monoclinic ZnSnSi2O7 (C2/c), point defect Al(Zn), 1 out of 4 by r2SCAN -> net spin moment of the cell 1 μB, largest spin moment on one atom 0.216 μB
ZnAl2O4 spinel, point defect Mo(Al), 1 out of 8 by r2SCAN -> net spin moment of the cell 3 μB, largest spin moment on one atom 1.912 μB
triclinic Cd4Hg3S6Se (P1), point defect Sb(S) (site 6 of 6), 1 out of 12 by r2SCAN (remark: doubtful) -> net spin moment of the cell 0.330 μB, largest spin moment on one atom 0.077 μB
alpha-NiMoO4 (C2/m), point defect Cd(Ni) (site 1 of 2), 1 out of 4 by r2SCAN -> net spin moment of the cell 6 μB, largest spin moment on one atom 1.669 μB
YSeO3F (P21/c), P substituting for O (3-fold site), 1 in 12 by TASK -> net spin moment of the cell 1.002 μB, largest spin moment on one atom 0.404 μB
V2CdBr6, point defect Ti(V) in a sheet, 1 out of 10 by vdW-DF-cx -> net spin moment of the cell 29 μB, largest spin moment on one atom 2.798 μB
rhombohedral GeBi2Se4 (R-3m), point defect Ti(Bi), 1 out of 8 by rVV10 (remark: doubtful: the moment doesn't fit the electron count, so bands are partly filled on this k-mesh) -> net spin moment of the cell 0.778 μB, largest spin moment on one atom 0.681 μB
monoclinic Al2Te2ClBr (Cm), neutral point defect v(Cl), 36-atom supercell by r2SCAN -> net spin moment of the cell 1 μB, largest spin moment on one atom 0.197 μB
monoclinic Ag4CdGe2S7 (Cc), point defect P(S) (site 2 of 7), 1 out of 14 by r2SCAN -> net spin moment of the cell 1 μB, largest spin moment on one atom 0.264 μB
LiFeSi2O6 (C2/c), Ge substituting for Fe, 1 in 4 by mBEEF (remark: not the ground state) -> net spin moment of the cell 14 μB, largest spin moment on one atom 4.114 μB
rhombohedral CdInPS (R3m), point defect Au(Cd), 1 out of 7 by revTPSS (remark: doubtful) -> net spin moment of the cell 0.002 μB, largest spin moment on one atom 0.000 μB
CaCr2HfO6 (R3), neutral O vacancy (4-fold site), 40-atom cell by r2SCAN -> net spin moment of the cell 0.000 μB, largest spin moment on one atom 2.823 μB
α-quartz GeO2, point defect Cd(Ge), 16.7% Cd substitution by PBEsol -> net spin moment of the cell 2 μB, largest spin moment on one atom 0.413 μB
cubic Tl2GeF6 (Fm-3m), point defect O(F), 1 out of 24 by PBEsol -> net spin moment of the cell 1 μB, largest spin moment on one atom 0.455 μB
PtS2, point defect Fe(Pt) in a sheet, 25% Fe substitution by TASK -> net spin moment of the cell 2 μB, largest spin moment on one atom 2.452 μB
cubic TlTaF6 (Fm-3m), point defect Hf(Ta), 1 out of 4 by TM (remark: doubtful) -> net spin moment of the cell 1 μB, largest spin moment on one atom 0.166 μB
rhombohedral BiAlO3 (R3c), Au substituting for Al, 1 in 8 by TASK -> net spin moment of the cell 1.997 μB, largest spin moment on one atom 0.939 μB
orthorhombic MgGeN2 (Pna21), B substituting for Ge, 1 in 8 by BLYP -> net spin moment of the cell 1 μB, largest spin moment on one atom 0.360 μB
rhombohedral RbK2SbBr6 (R3), point defect O(Br) (site 2 of 2), 1 out of 18 by mTASK -> net spin moment of the cell 1 μB, largest spin moment on one atom 0.232 μB
monoclinic HfZrS4 (C2/c), neutral point defect v(Zr), 36-atom supercell by r2SCAN+D3(BJ)-ATM (remark: doubtful: the moment doesn't fit the electron count, so bands are partly filled on this k-mesh) -> net spin moment of the cell 1.006 μB, largest spin moment on one atom 0.317 μB
tetragonal Sc2InAlN4 (P4/mmm), neutral point defect v(Sc), 32-atom supercell by PBEsol (remark: doubtful: the moment doesn't fit the electron count, so bands are partly filled on this k-mesh) -> net spin moment of the cell 0.668 μB, largest spin moment on one atom 0.214 μB
cubic MgLa4Ru (F-43m), point defect Mn(Ru), 1 out of 4 by r2SCAN (remark: doubtful: the moment doesn't fit the electron count, so bands are partly filled on this k-mesh) -> net spin moment of the cell 1.775 μB, largest spin moment on one atom 3.880 μB
orthorhombic CaZrO3 (Pnma), point defect Ta(Ca), 1 out of 8 by MS-B86bl -> net spin moment of the cell 0.998 μB, largest spin moment on one atom 0.521 μB
tetragonal CrN (I4/mmm), point defect Ti(Cr), 1 out of 16 by r2SCAN (remark: doubtful: the moment doesn't fit the electron count, so bands are partly filled on this k-mesh) -> net spin moment of the cell 3.194 μB, largest spin moment on one atom 2.503 μB